DFT results

We ran PBEsol0 on CsCr5S8 in C2/m, No. 12 (remark: not the ground state) and found that its computed largest E_g near the Fermi energy is 2.197 eV, its computed E_LUMO − E_HOMO is 2.197 eV and its largest on-site spin moment is 3.096 μ_B. When the ThCuPO(100) surface in P4/nmm, No. 129 (t_film = 3.9 Å) is calculated with HSE, the computed E_g^dir is 0.529 eV. When the neutral nitrogen vacancy (V_{N}) in Mn2RuZnN in P4/mmm, No. 123 (40-atom host supercell) is calculated with HSE, the near-Fermi-level density of states (DOS, window half-width ≈ 0.4 eV) is 0.290 states/eV per atom, the total magnetic moment per cell is 0.001 μ_B and the largest on-site spin moment is 3.729 μ_B. When Sr2AuGe3 in Fmmm, No. 69 is calculated with r2SCAN+SOC, the near-Fermi-level density of states (DOS, window half-width ≈ 0.4 eV) is 0.217 states/eV per atom.